{"formula": "Si0.5Ge0.5(100)-(2×1) with one H per dimer atom", "case": "etch step (*Ge)2(*SiH)GeH + HF(g) → (*Ge)(*SiH)GeHF + *GeH (HF breaking the Ge-Ge back bond), cell area 1.22 nm²", "xc": "ωB97M-V//r2SCAN+rVV10", "remark": "r2SCAN+rVV10 missed its lab check on barriers; one random arrangement of the alloy", "activation energy from the adsorbed state [eV]": 1.92, "ETS − E_separated reactants [eV]": 1.71, "barrier height for the reverse reaction [eV]": 1.36, "overall activation energy, taken as the largest climb from any state to a later one [eV]": 1.92}
{"formula": "first intermediate in the aqueous cleavage of the Si-Si bond of SiH(OSiH3)(SiH3)-SiH3 (a cluster model of silicon's native oxide) by water", "case": "3 further explicit waters, in pure water, associative path; at this point: adduct", "xc": "B3LYP-D4/C-PCM", "Si–Si(leaving group) distance [Å]": 2.348}
{"formula": "Ce-doped antipolar orthorhombic Pbca Hf0.25Zr0.75O2 with 6.25% of the cation sites occupied by Ce", "case": "zero pressure, one Zr23Hf7Ce2O64 SQS", "xc": "r2SCAN+rVV10", "effective coordination number of Ce": 6.8, "average length of bonds to Ce [Å]": 2.264, "effective coordination number of Zr": 6.8, "average length of bonds to Zr [Å]": 2.151, "effective coordination number of Hf": 6.9, "average length of bonds to Hf [Å]": 2.139}
{"formula": "Cu4Sc3Si4", "sg": "Immm", "case": "relaxed using the r2SCAN functional, a the shortest axis and c the longest", "xc": "LAK", "ballistic conductance per unit area across the (001) plane [×10¹⁵ S/m²]": 0.183, "ballistic conductance per unit area across the (100) plane [×10¹⁵ S/m²]": 0.308, "ballistic conductance per unit area across the (010) plane [×10¹⁵ S/m²]": 0.266, "ballistic conductance per unit area across the (110) plane [×10¹⁵ S/m²]": 0.316, "ballistic conductance per unit area across the (101) plane [×10¹⁵ S/m²]": 0.300, "ballistic conductance per unit area across the (011) plane [×10¹⁵ S/m²]": 0.263}